DFT results

DFT-r2SCAN run on amorphous multicomponent oxide with In, Ga and Zn cations in a mole ratio of 1:3:2, Ga atom (bonded to 4 O; 2.62 Å from the defect) at interstitial H (charge -1; as H on metal; nearest metals Ga at 1.6 Å, Zn at 2.0 Å, Ga at 2.6 Å, Ga at 2.9 Å and Ga at 3.0 Å) (remark: not checked against measurements; a learned potential made the glass; usually not the lowest form at this charge; without the cell's charged background, about 0.2 eV higher per unit of positive charge; with the core hole its sign may differ) finished: initial-state Ga 1s binding-energy shift (relative to its element's mean in the defect-free film) = -0.04 eV, initial-state Ga 1s binding-energy shift (relative to the same atom without the defect) = 0.09 eV
DLPNO-CCSD(T)/CBS//B3LYP-D4 plus ωB97M-V/SMD solvation run on aqueous cleavage of the Si-N bond of SiF3-NHSiH3 (a cluster model of silicon nitride) by NH2OH (by its O), 3 additional explicit water molecules, 1 M etchant, associative mechanism (remark: this method missed its lab check; no saddle was found, so a constrained structure stands in for it) finished: Gibbs energy of the first transition state relative to the separated reactants (Si-O forms, 25 °C) = 29.2 kJ/mol
DFT-PBEsol run on a single Mo adatom on Mo(110) with Ge in a quarter of its top layer (remark: the same calculation in r2SCAN+rVV10 missed its lab check on metal adatoms; the added element's arrangement is assumed) finished: adsorption energy from the free atom (negative if bound) = -5.205 eV
r2SCAN+rVV10 run on wurtzite GaN with B on 4.17% of the cation sites, (0001) film at +1% biaxial strain, one quasi-random Ga46B2N48 cell finished: density = 6.024 g/cm³, effective polar phonon frequency (perpendicular to c) = 545 cm-1, effective polar phonon frequency (along c) = 532 cm-1
r2SCAN-D4//ωB97X-D3(BJ) run on gas-phase dissociative ionization e⁻ + GeMeBr2 → GeMeBr⁺ + Br + 2 e⁻ (remark: not checked against measurements) finished: thermochemical threshold energy at 0 K = 10.81 eV
rev-vdW-DF2 run on O_W in WSi2(112) (tetragonal, Si-terminated, site depth 1.2 Å), O moves off-site on relaxation (remark: metastable, as the impurity lies lower away from the site) finished: height of O above the clean surface's top atoms = -0.33 Å, displacement of O from the lattice site = 1.66 Å, distance from O to the nearest Si = 1.79 Å, Bader charge of O = -1.64 e, largest displacement of a host atom = 0.74 Å
PBEsol + dilute-defect thermodynamics run on orthorhombic yttrium monosilicide (YSi) (Cmcm), Si excess of 0.2 at.% (remark: the same calculation in r2SCAN missed its lab check on diffusion in compounds) finished: effective activation energy at 300 °C of diffusion by the Y vacancy, formation plus migration (along a) = 3.16 eV, effective activation energy at 300 °C of diffusion by the Y antisite-vacancy pair, formation plus migration (along a) = 12.82 eV, effective activation energy at 300 °C of diffusion by the Y interstitial, formation plus migration (along a) = 8.26 eV
transition-state theory on HSE06-D3(BJ)//r2SCAN+rVV10 with a CCSD(T) cluster correction run on F/Si0.5Ge0.5(100)-(2×1) at a coverage of one F on each dimer atom, etch step (*Ge)(*Si)SiF2 + HF(g) → (*Ge)SiF3 + *SiH (HF breaking the Si-Si back bond; once the site has reacted with 1 F2), at the Si that starts bonded to F at 1.59, F at 1.59, Si at 2.34 and Ge at 2.38 Å, whose 2.34 Å bond breaks, 1.22 nm² cell (remark: r2SCAN+rVV10 missed its lab check on barriers; one random arrangement of the alloy) finished: log10 of the rate of crossing the barrier in s⁻¹ (from the gas at 1 Torr, per free site, 25 °C) = -20.4, log10 of the rate of crossing the barrier in s⁻¹ (from the gas at 1 Torr, per free site, 250 °C) = -10.7, log10 of the rate of crossing the barrier in s⁻¹ (from the gas at 1 Torr, per free site, 600 °C) = -5.4, log10 of the rate constant of crossing the barrier in s⁻¹ (from the adsorbed state, 25 °C) = -15.9, log10 of the rate constant of crossing the barrier in s⁻¹ (from the adsorbed state, 250 °C) = -3.8, log10 of the rate constant of crossing the barrier in s⁻¹ (from the adsorbed state, 600 °C) = 2.6